DFT results

Crystal; Symmetry; Theory; Remark; HSE06 volume deformation potential of the minimum direct band gap [eV]
TmAl3C3; P63/mmc; HSE06 under pressure (with r²SCAN's cells and pressures); 4f levels left out; 1.22
Rh2O3 (rhodium oxide); R-3c; HSE06 under pressure (with r²SCAN's cells and pressures); -; -1.83
K2Na2CdP2 (potassium sodium cadmium phosphide); R-3m; HSE06 under pressure (with r²SCAN's cells and pressures); -; -2.66